At the r²SCAN level, the (100) surface plane of Pt₂CuGa (I4/mmm) (t_film = 6.0 Å) shows a γ_surf of 1.77 J m-2.
At the LDA level, the (001) surface plane of LaSe₂ (P2₁/c) (t_film = 16.8 Å) (remark: doubtful: it includes the strain energy of another functional's geometry) shows a γ_surf of 0.88 J m-2.
According to HSE, the (110) surface of Sc2SbTe (P4/mmm) (5.8 Å film) (remark: doubtful: it includes the strain energy of another functional's geometry) has a γ_surf of 0.41 J m-2.
At the r²SCAN level, the (010) surface of CoNi2Te2 (Ibam) (20.7 Å film) shows a γ_surf of 0.38 J m-2.
According to mBEEF, the (100) surface plane of YCuOSe (P4/nmm) (t_film = 7.7 Å) (remark: doubtful: it includes the strain energy of another functional's geometry) has a γ_surf of 0.76 J m-2.
At the r²SCAN level, the (112̄0) surface plane of Cs₃GaF₆ (R3̄) (t_film = 6.7 Å) shows a γ_surf of 0.24 J m-2.
At the r²SCAN level, the (110) surface plane of Co₄PtAl₅ (P4/mmm) (t_film = 4.0 Å) (remark: doubtful) shows a γ_surf of 1.99 J m-2.
At the r²SCAN level, the (001) surface plane of V₃CrMn (Cmcm) (t_film = 8.1 Å) shows a γ_surf of 3.17 J m-2.
According to MACE-MPA-0 (machine-learned potential), the (100) surface of LaYSbO2 (I4mm) (3.9 Å film) has a γ_surf of 0.65 J m-2.
At the r2SCAN+D3(BJ) level, the (010) surface plane of SrHOI (Pnma) (t_film = 4.2 Å) shows a γ_surf of 0.40 J m-2.
At the r2SCAN+rVV10 level, the (001) surface plane of WCrB (Pnma) (t_film = 10.6 Å) shows a γ_surf of 4.12 J m-2.
At the HSE level, the (101) surface of TiTa2Ru5Al2 (P4/mmm) (12.1 Å film) (remark: doubtful: it includes the strain energy of another functional's geometry) shows a γ_surf of 3.23 J m-2.
According to r²SCAN, the (11-20) surface of BaRhAg2In4 (R-3m) (4.6 Å film) has a γ_surf of 0.71 J m-2.
According to r²SCAN, the (100) surface plane of Y₃Sc₇ (C2/m) (t_film = 8.3 Å) has a γ_surf of 1.23 J m-2.
According to GGA-PBEsol, the (100) surface plane of CaMn₂NP (Cmcm) (t_film = 3.6 Å) has a γ_surf of 1.92 J m-2.
According to PET-MAD-S 1.6 (machine-learned potential), the (010) surface plane of MgY₃Ir₃Zn₂ (Amm2) (t_film = 6.1 Å) has a γ_surf of 1.57 J m-2.
At the HSE level, the (100) surface plane of Cs₂PtF₄Cl₂ (I4/mmm) (t_film = 10.4 Å) shows a γ_surf of 0.13 J m-2.
According to r²SCAN, the (101̄0) surface plane of YAu₄Zn₃ (R3̄m) (t_film = 6.4 Å) (remark: doubtful: it includes the strain energy of another functional's geometry) has a γ_surf of 1.04 J m-2.
At the GGA-PBEsol level, the (112̄0) surface plane of Pd₂In₃ (P3̄m1) (t_film = 9.1 Å) shows a γ_surf of 1.00 J m-2.
At the mBEEF level, the (11-20) surface of SrNiSi2 (R3m) (7.8 Å film) (remark: doubtful: it includes the strain energy of another functional's geometry) shows a γ_surf of 0.86 J m-2.
According to r²SCAN, the (100) surface plane of La₂FeAlO₆ (I4/m) (t_film = 8.1 Å) (remark: not the ground state) has a γ_surf of 1.20 J m-2.
According to r²SCAN, the (010) surface plane of InBiO₄ (Cmmm) (t_film = 10.6 Å) has a γ_surf of 0.67 J m-2.
At the HSE level, the (101̄0) surface plane of Rb₂LiRhBr₆ (P3̄m1) (t_film = 12.6 Å) shows a γ_surf of 0.09 J m-2.
At the r²SCAN level, the (11-20) surface of Lu2O2Se (P-3m1) (5.6 Å film) shows a γ_surf of 1.30 J m-2.